According to HSE06 on r²SCAN+rVV10 geometries, a free-standing (110) film of 8 cation layers cut from polar orthorhombic (Pca21) ZrO2 (polar axis c, at -3% biaxial strain, bare) (remark: not checked against measurements) has a ΔE_bulk of the parent crystal at the same strain vs. the strain-free m-phase (P21/c) of 144.4 meV per cation. At the one-shot HSE06 on r²SCAN+rVV10 orbitals and geometries level, an unsupported 5-cation-layer HfO2 (101) slab cleaved from the tetragonal P42/nmc phase (Miller indices referred to a 3.6 × 3.6 × 5.2 Å cell, under +3% biaxial strain, clean surfaces, symmetry-constrained) (remark: not checked against measurements) shows a ΔE_bulk of the parent crystal at the same strain vs. the strain-free m-phase (P21/c) of 189.0 meV per cation.